Simulation summary

- Au1 Ca3 Ge2 Sn3 (space group P6̄2m, hexagonal), (101̄0) facet, film thickness 6.5 Å: HSE (remark: doubtful) vacuum work function 3.21 eV
- Ga1 Ru3 Ti2 (space group P3̄m1, trigonal), (101̄0) facet, film thickness 7.4 Å: rev-vdW-DF2 vacuum work function 4.37 eV
- Ni1 Ti3 (space group Cmcm, orthorhombic), (001) facet, film thickness 4.1 Å: vdW-DF2 vacuum work function 4.15 eV
- CoPt2Cu (space group I4/mmm), (100) surface, 3.8 Å film: vdW-DF-C09 vacuum work function 5.21 eV
- Ge2 La2 O1 Y2 (space group I4/mmm, tetragonal), (100) facet, film thickness 9.1 Å: GGA-PBEsol vacuum work function 2.87 eV
- In1 Rh1 Sr1 Zn1 (space group R3m, rhombohedral), (112̄0) facet, film thickness 4.4 Å: r2SCAN+D3(BJ) vacuum work function 3.08 eV
- Al3 Cu1 Ru2 (space group P4/nmm, tetragonal), (100) facet, film thickness 8.5 Å: LDA vacuum work function 4.92 eV
- Mo8 Nb2 W1 (space group C2/m, monoclinic), (001) facet, film thickness 13.6 Å: HSE vacuum work function 3.56 eV
- Ag1 Cu1 Ni1 Sn1 (space group Ama2, orthorhombic), (010) facet, film thickness 4.5 Å: r2SCAN+rVV10 vacuum work function 4.56 eV
- In1 Mg1 Sr3 (space group Cmcm, orthorhombic), (001) facet, film thickness 5.8 Å: HSE vacuum work function 2.68 eV
- Ag1 Mg1 Sr6 (space group I4/mmm, tetragonal), (100) facet, film thickness 5.7 Å: BLYP vacuum work function 0.97 eV
- VTe5 (space group Cmcm), sheet, 2 layers: HSE06+D3(BJ) (remark: doubtful: the k-mesh, or the interpolation on it, may be too coarse) vacuum work function 4.40 eV